{"compound": "thermal atomic layer deposition of W on W(110) using W((CH3)3CN)2(N(CH3)2)2 followed by Si2H6", "system": "doses: 10 Pa for 2 s then 100 Pa for 10 s, with 5 s purges", "method": "a mean-field microkinetic model on rev-vdW-DF2 (worse than guessing on published processes)", "remark": "this model missed its lab check; the model has no sink for the precursor's carbon, so any that stays limits growth; no growth of W, with solid SiC favoured; that may be false, as this functional puts deposition too far uphill", "net W loading per cycle at T = 100 °C [atoms/nm²]": 0.00, "net W loading per cycle at T = 200 °C [atoms/nm²]": 0.00}